Calculated properties

Within r²SCAN+rVV10, Sb$_2$As (C2/m, no. 12) is found to have an electrons per atom (filled shells, Sb 5s) of 1.8, a band centre from the Fermi level (filled shells, Sb 5s) of -9.25 eV, an electrons per atom (filled shells, Sb 5p) of 3.1, a band centre from the Fermi level (filled shells, Sb 5p) of -3.48 eV, an electrons per atom (filled shells, As 4s) of 1.8 and a band centre from the Fermi level (filled shells, As 4s) of -10.87 eV.

Within r²SCAN+rVV10, MgSnSb (P2$_1$/m, no. 11) is found to have an electrons per atom (filled shells, Sn 5s) of 1.5, a band centre from the Fermi level (filled shells, Sn 5s) of -7.23 eV, an electrons per atom (filled shells, Sn 5p) of 2.5, an electrons per atom (filled shells, Sb 5s) of 1.8, a band centre from the Fermi level (filled shells, Sb 5s) of -9.29 eV and an electrons per atom (filled shells, Sb 5p) of 4.3.